First-principles data

MACE-MPA-0 (machine-learned potential) run on Ni2Co2Ru3 in Cm finished: frequency of the lowest Γ-point optical mode (negative values denote imaginary frequencies) = 115.4 cm⁻¹
HSE12 run on Ir3Y2LaMg3 in Amm2, (0 1 0) facet, 6.3 Å film finished: computed band gap E_g = 0.00 eV